Simulation summary

formula, symmetry, system, method, remark, result
ordered BBr₁.₅I₁.₅, #6, under 6 GPa, rev-vdW-DF2, -, calculated smallest direct gap 2.127 eV
UGa, #65, Cmmm symmetry prior to relaxation, PBEsol, doubtful, net magnetic moment 0.1 μB per atom
Ag₁₃In₃, #38, uniaxial [100] strain of +1%, HISS, -, density of states within about 0.4 eV of the Fermi level 0.244 states/eV per atom
Ti₃VMoC₅, #8, -, PBEsol, -, volume 10 Å³ per atom